First-principles data

Crystal  Space group  Method  ΔHf [eV/atom]
stannite Cu2ZnSiTe4  -  r2SCAN  -0.23
ordered Mg0.25Cd0.75Te  P-43m, no. 215  r2SCAN+rVV10  -0.65
TiMoN2  Pmmn, no. 59  HSE06  -1.10
β-copper pyrovanadate  C2/c, no. 15  r2SCAN+U+rVV10  -1.76
Na2HgSe2  I4/mmm, no. 139  r2SCAN+rVV10  -0.85
ordered HgSn0.5Si0.5As2  I-4, no. 82  r2SCAN+rVV10  -0.04
KAsS2  Cc, no. 9  r2SCAN  -0.77
PaScTc2  Fm-3m  r2SCAN+rVV10  -0.35